amorphous HfO2 with a surface OH concentration of 6.7 per nm², reaction O-H* + MoO2Cl2 → O-MoO2Cl* + HCl (first ligand exchange), 1.19 nm² cell
functional: r2SCAN+rVV10
remark: this method missed its lab check on barriers; one patch of a glass that a learned potential made; the saddle may be that of another motion
forward reaction barrier from the adsorbed state: 1.12 eV
transition state energy with respect to the isolated reactants: -0.81 eV

non-crystalline InGaZnO4 formed by cooling at 270 kelvin per picosecond, Zn atom (bonded to 4 O; to 3 O without the defect; 3.04 Å from the defect) at an O vacancy holding one H (charge -1; as H on metal; the missing O was bonded to 1 In, 1 Ga and 1 Zn; nearest metals Zn at 1.6 Å, In at 2.0 Å, Ga at 2.5 Å, Zn at 3.1 Å and Zn at 3.5 Å)
functional: HSE06 on r2SCAN geometries
remark: such values missed their lab check; a learned potential made the glass; it may ionize in a larger cell; metals trap two of the electrons, and in HSE06 such forms are almost never as stable as charge +1; includes a lasting rearrangement of the glass
nuclear quadrupole coupling constant C_Q of ⁶⁷Zn: 15.7 MHz

reaction Ni(cyclo[C(CHCH3)CHCHCHCH])* → Ni* + cyclo[C(CHCH3)CHCHCHCH]* on Al/Ni-terminated NiAl(110) precovered with 2.1 I per nm², 0.94 nm² cell
functional: r2SCAN+rVV10//rev-vdW-DF2
remark: the same calculation in rev-vdW-DF2 missed its lab check on clean surfaces' barriers; only an estimate, as no saddle converged
energy barrier for the surface reaction from the adsorbed initial state: 1.70 eV
reverse activation barrier from the separately adsorbed products: 1.02 eV
change in apparent activation energy relative to the clean surface, both measured from the gas phase: 0.20 eV

amorphous Al2O3 with a surface OH density of 7.2 nm⁻², In atom (bonded to 3 C, and to O of the surface) of intact adsorbed InMe3, coverage 0.90 per nm²
functional: HSE06 ΔSCF on r2SCAN+rVV10 geometries
remark: not checked against measurements; one small patch, and a learned potential made the glass; the surface is metastable, as it has a lower form; at best metastable, as a reacted form is lower; a bond of the surface opens
core-level shift (CLS) of In 3d5/2 relative to indium coordinated by 3 C in a free trimethylindium molecule: -2.00 eV

quartz (SiO2) [P3221, no. 154], Hf_Si-C_Si, charge 0, C1 symmetry, local vibrational mode: the 4th highest of 5, in a phonon gap
functional: r2SCAN meta-GGA
remark: its lab check passed, but had no case like this; the structure may be metastable in r2SCAN
harmonic isotope shift ν(¹³C) − ν(¹²C) for substitution of the defect C atom: -14.1 cm⁻¹

amorphous mixed oxide of indium, gallium and zinc in the atomic proportions 2:1:1, O atom (bonded to 2 In and 2 Zn; 2.94 Å from the defect) at an O vacancy holding two H (charge +2; as one H on metal and a hydroxyl; the missing O was bonded to 2 In and 2 Zn; nearest metals Zn at 1.9 Å, In at 2.2 Å, In at 2.2 Å, Zn at 2.6 Å and Zn at 3.5 Å)
functional: HSE06 on r2SCAN geometries
remark: such values missed their lab check; a learned potential made the glass
¹⁷O NMR quadrupolar coupling parameter C_Q: -2.36 MHz

RuSi [Pm-3m, no. 221], Cl_i migration
functional: r2SCAN+rVV10 on rescaled r2SCAN geometries
remark: not checked against measurements; the small cell strains the interstitial, raising its energy; the small cell strains the saddle, raising its energy
activation barrier for 3D migration neglecting zero-point vibrational energy: 0.78 eV
activation energy for three-dimensional migration including r2SCAN zero-point energy: 0.78 eV

fourth intermediate in the aqueous cleavage of the Ti-O bond of Ti(OH)3-OTi(OH)3 (a cluster model of TiO2) by two HF, 3 further explicit waters, etchant at 1 mol/L, its parts already together, a path on which the metal first binds the new group; at this point: with the bond whole and a new group other than water on the metal
functional: B3LYP-D4/C-PCM
Ti–O distance to the leaving group: 2.040 Å